First-principles data

## aqueous As(OH)2-OAs(OH)2, before any attack on the bond shown by the dash
ωB97M-V/SMD//B3LYP-D4 results
Wiberg bond index of the As–O bond to the leaving group: 0.78
IAO partial charge of the central As: 1.36 e
IAO-derived partial atomic charge on the O being displaced: -0.90 e
HOMO eigenvalue: -9.560 eV
energy of the lowest unoccupied molecular orbital (which may be diffuse): 1.063 eV

## first transition state in the aqueous cleavage of the As-O bond of As(OH)2-OAs(OH)2 (a cluster model of the native oxide of a III-V compound of As) by acid hydrolysis with H3O⁺, 3 further explicit waters, etchant at 1 mol/L, associative path; at this point: As-O forms
ωB97M-V/SMD//B3LYP-D4 results
Wiberg bond index of the As–O bond to the leaving group: 0.58
IAO partial charge of the central As: 1.42 e
IAO-derived partial atomic charge on the O being displaced: -0.73 e
WBI of the forming As–O bond: 0.04